1. cerium tritelluride (CeTe₃), two-dimensional crystal, biaxial in-plane strain ε = -1%: SevenNet-l3i5 (machine-learned potential) total energy per atom referenced to zero strain 2.547 meV atom⁻¹, average in-plane stress σ2D (+ tensile, − compressive) -1.699 N/m
2. Sn₃Se₄Te₂ (#164), under biaxial strain of +2% in the (0001) plane: PBE+D3(BJ) total energy per atom referenced to zero strain 4.668 meV atom⁻¹, ⟨σ∥⟩ (tension positive) 1.179 GPa
3. ε-iron monosilicide (#198), +0.8% uniaxial strain parallel to [111]: SevenNet-0 (machine-learned potential) total energy per atom referenced to zero strain 0.387 meV atom⁻¹, applied uniaxial stress (σ > 0 for tension) 1.414 GPa
4. InGaAl₂N₄ (#6), under biaxial strain of +1.5% in the (010) plane: SevenNet-0 (machine-learned potential) total energy per atom referenced to zero strain 5.673 meV atom⁻¹, ⟨σ∥⟩ (tension positive) 4.928 GPa
5. Ba₂ZrTiO₆ (#123), -3% uniaxial strain parallel to [110]: rigid-ion Morse (force field) total energy per atom referenced to zero strain 9.076 meV atom⁻¹, applied uniaxial stress (σ > 0 for tension) -7.367 GPa
6. GaAlNP (P3m1), +1% biaxial strain in the (0001) plane: PET-OMAD-S+D3(BJ) (machine-learned potential) total energy per atom referenced to zero strain 1.943 meV atom⁻¹, ⟨σ∥⟩ (tension positive) 2.116 GPa
7. ordered Hg₀.₈Zn₀.₂S (#160), -2.4% (101̄0) biaxial strain, out-of-plane dimension fixed: MACE-MPA-0 (machine-learned potential) total energy per atom referenced to zero strain 11.56 meV atom⁻¹, ⟨σ∥⟩ (tension positive) -3.164 GPa
8. ordered In₀.₅Al₀.₅N (#160), +0.8% uniaxial strain parallel to [0001]: PET-OMAD-S (machine-learned potential) total energy per atom referenced to zero strain 0.741 meV atom⁻¹, applied uniaxial stress (σ > 0 for tension) 2.327 GPa
9. Au₂BiAsO₈ (#5), +3% uniaxial strain parallel to [100]: DFT (PBE) total energy per atom referenced to zero strain 1.646 meV atom⁻¹, applied uniaxial stress (σ > 0 for tension) 1.032 GPa
10. ordered In₁.₅Al₀.₅O₃ (#146), sheared by +3% between the [112̄0] and [0001] axes: SevenNet-0 (machine-learned potential) total energy per atom referenced to zero strain 2.024 meV atom⁻¹, τ_shear 1.795 GPa
11. RuNiSi₂ (#4), +2% (001) biaxial strain, out-of-plane dimension fixed: DFT (PBEsol) total energy per atom referenced to zero strain 14.24 meV atom⁻¹, ⟨σ∥⟩ (tension positive) 9.207 GPa
12. ordered Hf₀.₅Ti₀.₅O₂ (#7), -2.4% (001) biaxial strain, out-of-plane dimension fixed: PET-OMat-S (machine-learned potential) total energy per atom referenced to zero strain 19.88 meV atom⁻¹, ⟨σ∥⟩ (tension positive) -12.61 GPa
13. ScAlSi2O7 (C2), -0.75% biaxial strain in the (100) plane: rigid-ion Morse (force field) total energy per atom referenced to zero strain 1.038 meV atom⁻¹, ⟨σ∥⟩ (tension positive) -2.061 GPa
14. MoGe (#198), under biaxial strain of -1% in the (001) plane: MACE-MPA-0 (machine-learned potential) total energy per atom referenced to zero strain 2.162 meV atom⁻¹, ⟨σ∥⟩ (tension positive) -2.324 GPa
15. α-quartz silica (#154), under biaxial strain of +2% in the (0001) plane: non-SCC DFTB (tight binding) total energy per atom referenced to zero strain 2.268 meV atom⁻¹, ⟨σ∥⟩ (tension positive) 1.415 GPa
16. InGaPAs (#160), under biaxial strain of +2.4% in the (0001) plane: MACE-MPA-0 (machine-learned potential) total energy per atom referenced to zero strain 10.67 meV atom⁻¹, ⟨σ∥⟩ (tension positive) 2.722 GPa
17. ordered Mg₀.₅Zn₀.₅O (#166), -2% uniaxial strain parallel to [0001]: DFT (PBEsol) total energy per atom referenced to zero strain 3.336 meV atom⁻¹, applied uniaxial stress (σ > 0 for tension) -5.379 GPa
18. yuanjiangite (AuSn), +3% (101̄0) biaxial strain, out-of-plane dimension fixed: PET-OMat-S (machine-learned potential) total energy per atom referenced to zero strain 18.33 meV atom⁻¹, ⟨σ∥⟩ (tension positive) 3.816 GPa
19. Ni5S8 (C2/m), -2% biaxial strain in the (001) plane: MACE-MPA-0 (machine-learned potential) total energy per atom referenced to zero strain 5.194 meV atom⁻¹, ⟨σ∥⟩ (tension positive) -2.678 GPa
20. WAsBr, two-dimensional crystal, biaxial in-plane strain ε = +1%: rev-vdW-DF2 total energy per atom referenced to zero strain 2.418 meV atom⁻¹, average in-plane stress σ2D (+ tensile, − compressive) 1.005 N/m
21. gray antimony (Sb), under biaxial strain of -1% in the (0001) plane: DFT (PBEsol) total energy per atom referenced to zero strain 2.021 meV atom⁻¹, ⟨σ∥⟩ (tension positive) -0.965 GPa
22. Hg₅S₃SeTe (#160), under biaxial strain of -4.5% in the (0001) plane: CHGNet 0.3.0 (machine-learned potential) total energy per atom referenced to zero strain 15.38 meV atom⁻¹, ⟨σ∥⟩ (tension positive) -1.689 GPa
23. wurtzite zinc selenide, under biaxial strain of -0.75% in the (0001) plane: PBE+D3(BJ) total energy per atom referenced to zero strain 1.056 meV atom⁻¹, ⟨σ∥⟩ (tension positive) -0.986 GPa
24. MnFe₂Ni₃ (#47), under biaxial strain of -0.75% in the (100) plane: MEAM (force field) total energy per atom referenced to zero strain 1.321 meV atom⁻¹, ⟨σ∥⟩ (tension positive) -2.468 GPa